We ran GGA-PBEsol on Ge_Sc^0 (next to 6 Ga and 1 Ge) in orthorhombic Sc4Ga3Ge [Pmm2, no. 25] (relative to the pure elements, supercell of 32 atoms) and found that its defect formation energy is 2.16 eV. When Vac_Sr^0 (14-fold site) in orthorhombic Sr5Ge2Sb [Fmmm, no. 69] (relative to the pure elements, supercell of 32 atoms) is calculated with PET-OMat-S (machine-learned potential), the defect formation energy is 0.76 eV. When S_Te^0 (next to 3 W) in trigonal WVS3Te [P3m1, no. 156] (relative to the pure elements, supercell of 36 atoms) is calculated with rVV10, the defect formation energy is -1.82 eV. When I_i^0 in trigonal RaAlO6I [P312, no. 149] (relative to the pure elements, supercell of 27 atoms) is calculated with SCAN (remark: doubtful: it includes the strain energy of another functional's geometry), the defect formation energy is 3.79 eV. When Vac_In^0 (site 2 of 3) in monoclinic ScIn6AlN8 [C2/m, no. 12] (relative to the pure elements, supercell of 32 atoms) is calculated with r²SCAN+rVV10, the defect formation energy is 4.99 eV. When a neutral I vacancy in Eu2PI [R-3m] (28-atom cell, from the pure elements) is calculated with r²SCAN, the defect formation energy is 3.95 eV. We ran HSE on Vac_In^0 (site 5 of 7) in rhombohedral ordered In0.875Al0.125As [R3m, no. 160] (relative to the pure elements, supercell of 48 atoms) (remark: doubtful: it includes the strain energy of another functional's geometry) and found that its defect formation energy is 4.29 eV. We ran r²SCAN on Vac_Ti^0 (site 1 of 2) in orthorhombic Ti2GaGe3 [Amm2, no. 38] (relative to the pure elements, supercell of 54 atoms) and found that its defect formation energy is 2.86 eV. When Ca_Ba^0 in rhombohedral BaCaIrGa [R3m, no. 160] (relative to the pure elements, supercell of 28 atoms) is calculated with r²SCAN, the defect formation energy is -0.14 eV. We ran HSE on Vac_Cu^0 in cubic Cu3PS4 [P-43m, no. 215] (relative to the pure elements, supercell of 32 atoms) (remark: doubtful: it includes the strain energy of another functional's geometry) and found that its defect formation energy is 0.92 eV. When Vac_Br^0 (4-fold site) in orthorhombic Na2HgBr4 [Cmmm, no. 65] (relative to the pure elements, supercell of 28 atoms) is calculated with r²SCAN+D3(BJ)-ATM, the defect formation energy is 2.78 eV. When Vac_B^0 in rhombohedral Al6BAs7 [R3m, no. 160] (relative to the pure elements, supercell of 56 atoms) is calculated with r²SCAN, the defect formation energy is 0.52 eV. We ran PET-MAD-S 1.6 (machine-learned potential) on Vac_Hf^0 in tetragonal MgHfTi2C [P4/mmm, no. 123] (relative to the pure elements, supercell of 30 atoms) and found that its defect formation energy is 3.33 eV. We ran PET-OMat-S (machine-learned potential) on Vac_Sn^0 (site 3 of 3) in tetragonal Sr2Mg3GaSn4 [P-4m2, no. 115] (relative to the pure elements, supercell of 30 atoms) and found that its defect formation energy is 1.21 eV. When Hf_Ir^0 (site 2 of 2) in orthorhombic HfMnIr2 [Pmmm, no. 47] (relative to the pure elements, supercell of 32 atoms) is calculated with MACE-MPA-0 (machine-learned potential), the defect formation energy is 1.68 eV. When a neutral Ti vacancy (site 1 of 3) in Ti4CoCu3 [I4mm] (32-atom cell, from the pure elements) is calculated with GGA-PBEsol, the defect formation energy is 3.37 eV. We ran GGA-PBEsol on Ta_Ru^0 in hexagonal TaRu3 [P63/mmc, no. 194] (in the ruthenium-rich limit, using a cell of 24 atoms) and found that its defect formation energy is 0.40 eV. We ran HSE on Va_Fe^0 in cubic V2WFe [Fm-3m, no. 225] (relative to the pure elements, supercell of 32 atoms) (remark: doubtful: it includes the strain energy of another functional's geometry) and found that its defect formation energy is 2.71 eV. When Vac_O^0 in cubic Ba2ZrPdO6 [Fm-3m, no. 225] (relative to the pure elements, supercell of 40 atoms) is calculated with HSE (remark: doubtful: it includes the strain energy of another functional's geometry), the defect formation energy is 1.98 eV. We ran GGA-PBEsol on Vac_Si^0 (5-fold site) in orthorhombic ZrPd2Si2 [Cmc21, no. 36] (relative to the pure elements, supercell of 30 atoms) and found that its defect formation energy is 2.28 eV. When Ge_Bi^0 in rhombohedral GeBi2Se4 [R-3m, no. 166] ((0001) biaxial strain ε = +0.8% (indexed on the ordered crystal's axes), 28 atoms per cell, elemental reference states) is calculated with r²SCAN (remark: doubtful: it includes the strain energy of another functional's geometry), the defect formation energy is -0.48 eV. When a neutral K vacancy in KInSbH [R3m] (52-atom cell, from the pure elements) is calculated with HSE (remark: doubtful: it includes the strain energy of another functional's geometry), the defect formation energy is 2.29 eV. When H_i^0 in tetragonal Ba4Ga [I4/m, no. 87] (in the gallium-rich limit, using a cell of 25 atoms) is calculated with MACE-MPA-0 (machine-learned potential), the defect formation energy is -0.68 eV. We ran HSE on Vac_W^0 (next to 8 Ta) in tetragonal Ta4W3 [I4/mmm, no. 139] (in the tungsten-rich limit, using a cell of 35 atoms) (remark: doubtful: it includes the strain energy of another functional's geometry) and found that its defect formation energy is 2.97 eV.